Computed values

crystal & system & theory & density of states within about 0.2 eV of the Fermi energy [states/eV per atom] & spin polarization around the Fermi energy [%] & largest single-site spin moment (m_max) [μ_B] \\
\hline
EuTiO3Cl & (100)-cut slab, slab thickness of about 9 Å & DFT-PBEsol & 1.026 & 100 & 6.035 \\